Simulation summary

CsKBr₂ (P3̄m1), (0001)-plane biaxial strain: +0.75%
functional: PBEsol
static permittivity: 5.8

Mg₂ZnO₃ (P3̄m1), (112̄0)-plane biaxial strain: +0.5%
functional: PBEsol
static permittivity: 14.3